DFT results

When KYZnTe₃ (space group #63) is calculated with r2SCAN+rVV10, the mh* (∥ a) is 0.18 mₑ, the hole mass parallel to the c-axis is 1.6 mₑ and the b-axis hole mass mh,b is 1.8 mₑ.

We ran r2SCAN+rVV10 on KZnPS₄ (space group #11) and found that its b-axis hole mass mh,b is 0.68 mₑ, its effective hole mass along a direction tilted 12° from the normal to the b–c plane is 2.4 mₑ and its mh* (12° from c) is 7.5 mₑ.